Simulation summary

compound & symmetry & theory & m$_{e}$* [m0] \\
\hline
monoclinic CsNd(SeO$_{3}$)$_{2}$ & No. 15 & r2SCAN & 2.00 \\
triclinic HfP$_{2}$O$_{7}$ & No. 2 & r2SCAN & 1.90 \\
rhombohedral Rb$_{3}$Y$_{3}$PaSe$_{8}$ (rubidium yttrium protactinium selenide) & No. 166 & r²SCAN+rVV10 & 0.94 \\
monoclinic Y$_{2}$Te$_{3}$ (yttrium telluride) & No. 15 & r²SCAN+rVV10 & 0.33 \\